DFT results

NbZrSe2Te2 (Cm) by r²SCAN+D3(BJ) -> ΔH<sub>f</sub> -0.99 eV atom⁻¹
Ti3TaCo4Al4 (Pmm2), -0.5% biaxial strain in the (001) plane by DFT-PBEsol -> computed band-gap energy 0.00 eV
trigonal MgYRh<sub>2</sub>Sn<sub>2</sub> (P-3m1) by DFT-HSE06 -> electronic DOS in a window of about ±0.2 eV centered on the Fermi energy 0.361 states/eV per atom, Hill shear modulus 44.53 GPa, E<sub>VRH</sub> 115.9 GPa, elastic stiffness constant C<sub>11</sub> 195.3 GPa, elastic stiffness constant C<sub>12</sub> 84.00 GPa, elastic stiffness constant C<sub>13</sub> 58.27 GPa
tetragonal TaV<sub>6</sub> (I4/mmm) by DFT-PBEsol -> minimum optical phonon frequency ω<sub>min</sub> at the Γ point (imaginary modes negative) 43.85 1/cm